We ran rev-vdW-DF2 on a parallel bilayer of InSe in AbbA AbbA stacking (ε_xx = ε_yy = +4%, atomic planes listed from the bottom, A/B/C for anions and a/b/c for cations) (remark: not checked against measurements; sensitive to the choice of valence shells) and found that its energy difference ΔE from the AbbA BccB stacking order is 112.43 meV per unit cell and its interlayer spacing d (between the facing atomic planes) is 3.791 Å.
We ran HSE06-D3(BJ) on r2SCAN+rVV10 geometries on a parallel bilayer of GaSe in AbbA AbbA stacking (sites lettered from the bottom, anions in capitals) (remark: not checked against measurements; sensitive to the layer spacing, which this method didn't relax) and found that its energy difference ΔE from the AbbA BccB stacking order is 106.00 meV per unit cell.